First-principles data

Formula & Case & Method & Remark & Log10 of the prefactor of the reaction from the adsorbed state in s⁻¹ (250 °C) & Log10 of the rate constant of the reaction from the adsorbed state in s⁻¹ (250 °C) \\
\hline
aminated m-HfO$_{2}$(001) slab carrying bridge-bonded NH$_{2}$ (3.8 nm⁻²) and bridge-bonded OH (3.8 nm⁻²) & reaction N-H* + HfCl4 → N-HfCl3* + HCl, 1.06 nm² supercell, gas pressure 10 Pa & transition-state theory on r2SCAN+rVV10 & this method missed its lab check on sticking probabilities; the slab has a lower form; with estimated vibrations & 12.6 & 0.0 \\